Computed values

* eta-carbide Mo₃Ni₃C: r2SCAN (remark: the magnetic order is undecided) magnetic moment 0.10 μB/atom
* CaHfGeO5 in C2/c: r2SCAN crystal density 5.81 g/cm^3, energy relative to the most stable decomposition products 0 meV per atom, cohesive energy of the solid 6.33 eV/atom